First-principles data

Compound & System & Theory & Remark & Result \\
\hline
amorphous In-Ga-Zn-O (In:Ga:Zn = 2:3:1) & O atom (neighbours Ga at 1.85 Å (which has 4 O), Zn at 2.11 Å (5 O), In at 2.13 Å (6 O), In at 2.24 Å (6 O)), no defects, quench #3, broadening = 1 eV, energy calibrated to expt. ZnO peak & r²SCAN with a full core hole & such values missed their lab check; a learned potential made the glass & O K-edge absorption onset at a cross section of 0.25 Mb 532.48 eV; E$_{centroid}$ (O K-edge XAS, 528–548 eV) 538.67 eV; O K-edge XAS peak position (1st of 2 peaks) 534.8 eV; energy of the 2nd of 2 maxima in the oxygen K-edge X-ray absorption spectrum 539.1 eV \\
amorphous In-Ga-Zn oxide (In:Ga:Zn = 3:1:2) & O atom (neighbours Zn at 1.94 Å (which has 4 O), In at 2.16 Å (6 O), In at 2.33 Å (6 O), In at 2.34 Å (5 O)), defect-free, quenched sample 7, 1 eV broadening, energy scale calibrated to ZnO's measured peak & r²SCAN with a full core hole & such values missed their lab check; a learned potential made the glass & O K-edge absorption onset at a cross section of 0.25 Mb 531.61 eV; E$_{centroid}$ (O K-edge XAS, 528–548 eV) 538.05 eV; O K-edge XAS peak position (1st of 2 peaks) 533.3 eV; energy of the 2nd of 2 maxima in the oxygen K-edge X-ray absorption spectrum 536.9 eV \\
amorphous In-Ga oxide (In:Ga = 1:2) & O atom (neighbours Ga at 1.79 Å (which has 4 O), Ga at 1.83 Å (4 O), In at 2.08 Å (5 O)), defect-free, quenched sample 7, 1 eV broadening, energy scale calibrated to ZnO's measured peak & r²SCAN with half a core hole & such values missed their lab check; a learned potential made the glass & O K-edge absorption onset at a cross section of 0.25 Mb 532.98 eV; E$_{centroid}$ (O K-edge XAS, 528–548 eV) 539.51 eV; O K-edge XAS peak position (1st of 4 peaks) 535.4 eV; energy of the 2nd of 4 maxima in the oxygen K-edge X-ray absorption spectrum 536.8 eV; photon energy at the 3rd of 4 O K-edge absorption maxima 538.5 eV; O K-edge XANES peak energy (peak 4 of 4) 544.9 eV \\
amorphous In-Ga-Zn-O (In:Ga:Zn = 1:3:2) & O atom (neighbours Ga at 1.87 Å (which has 4 O), Zn at 1.95 Å (5 O), Zn at 2.12 Å (4 O), Zn at 2.15 Å (4 O)), no defects, quench #6, broadening = 1 eV, energy calibrated to expt. ZnO peak & r²SCAN with a full core hole & such values missed their lab check; a learned potential made the glass & O K-edge absorption onset at a cross section of 0.25 Mb 532.48 eV; E$_{centroid}$ (O K-edge XAS, 528–548 eV) 538.53 eV; O K-edge XAS peak position (1st of 2 peaks) 534.7 eV; energy of the 2nd of 2 maxima in the oxygen K-edge X-ray absorption spectrum 545.3 eV \\
amorphous In-Ga-Zn-O (In:Ga:Zn = 2:2:1) & O atom (neighbours Ga at 1.84 Å (which has 4 O), Ga at 1.88 Å (4 O), In at 2.14 Å (6 O)), no defects, quench #8, broadening = 1 eV, energy calibrated to expt. ZnO peak & LAK with a full core hole on r²SCAN geometries & such values missed their lab check; a learned potential made the glass & O K-edge absorption onset at a cross section of 0.25 Mb 532.28 eV; E$_{centroid}$ (O K-edge XAS, 528–548 eV) 538.43 eV; position of the only O K-edge absorption peak 535.1 eV \\
amorphous Ga-Zn mixed oxide with a molar Ga-to-Zn ratio of 1:1 & O atom (neighbours Ga at 1.90 Å (which has 4 O), Zn at 1.98 Å (4 O), Zn at 1.99 Å (4 O), Zn at 2.03 Å (4 O)), no defects, quench #7, broadening = 1 eV, energy calibrated to expt. ZnO peak & r²SCAN with a full core hole & such values missed their lab check; a learned potential made the glass & O K-edge absorption onset at a cross section of 0.25 Mb 532.77 eV; E$_{centroid}$ (O K-edge XAS, 528–548 eV) 538.57 eV; O K-edge XAS peak position (1st of 2 peaks) 535.6 eV; energy of the 2nd of 2 maxima in the oxygen K-edge X-ray absorption spectrum 538.3 eV \\
amorphous InGaZnO4 of low density (4.75 g/cm³) & O atom (neighbours Ga at 1.80 Å (which has 4 O), Zn at 1.95 Å (4 O), In at 2.13 Å (5 O)), defect-free, quenched sample 7, 1 eV broadening, energy scale calibrated to ZnO's measured peak & r²SCAN with a full core hole & such values missed their lab check; a learned potential made the glass & O K-edge absorption onset at a cross section of 0.25 Mb 531.86 eV; E$_{centroid}$ (O K-edge XAS, 528–548 eV) 538.56 eV; O K-edge XAS peak position (1st of 2 peaks) 535.9 eV; energy of the 2nd of 2 maxima in the oxygen K-edge X-ray absorption spectrum 542.0 eV \\
amorphous In-Ga mixed oxide with a molar In-to-Ga ratio of 1:5 & O atom (neighbours Ga at 1.77 Å (which has 4 O), Ga at 1.80 Å (4 O); 2.2 Å from the defect) at an O vacancy (charge +2; the missing O was bonded to 1 In and 2 Ga; nearest metals Ga at 2.0 Å, In at 2.4 Å, Ga at 2.5 Å, Ga at 3.4 Å and Ga at 3.7 Å), broadening of 1 eV, energy axis shifted so the ZnO peak matches experiment & r²SCAN with half a core hole & such values missed their lab check; a learned potential made the glass; the structure isn't a minimum in HSE06; includes a lasting rearrangement of the glass & O K-edge absorption onset at a cross section of 0.25 Mb 531.39 eV; E$_{centroid}$ (O K-edge XAS, 528–548 eV) 538.92 eV; O K-edge XAS peak position (1st of 4 peaks) 533.3 eV; energy of the 2nd of 4 maxima in the oxygen K-edge X-ray absorption spectrum 536.0 eV; photon energy at the 3rd of 4 O K-edge absorption maxima 541.4 eV; O K-edge XANES peak energy (peak 4 of 4) 543.5 eV \\